Calculated properties

crystal; system; theory; remark; energy of segregation from the same kind of site in bulk RuAl to the most stable site (negative if bound) [eV]
symmetric Σ7 (321)[-111] tilt grain boundary in RuAl (CsCl structure) decorated with Ti on Ru sites; areal solute density 1.0 atoms/nm²; DFT-r2SCAN; not checked against measurements; -0.61